Calculated properties

When Bi2Se3(0001) [R-3m] covered by Pd3P2S8(0001) [P-3m1] is calculated with r²SCAN+rVV10, the work of separation is 0.10 J m⁻², the shortest film–substrate distance is 3.58 Å and the potential step due to the interface dipole is -0.07 eV.
When Pb deposited on ZnTe(001) is calculated with r²SCAN with HSE06 band edges (remark: this method failed a lab check: a barrier's change between two contacts on one III–V crystal; this method failed a lab check: a barrier's change between two nitrides or other such compounds on Si or Ge), the φ_Bn is 1.18 eV and the φ_Bp is 0.78 eV.
We ran r²SCAN with HSE06 band edges on Pt on InAs(110) (remark: this method failed a lab check: a barrier's change between two contacts on one III–V crystal; this method failed a lab check: a barrier's change between two nitrides or other such compounds on Si or Ge) and found that its φ_Bn is -0.34 eV and its φ_Bp is 0.59 eV.
We ran r²SCAN on TiN on In2AsP(001) and found that its areal energy density of the interface is 1.58 J m⁻².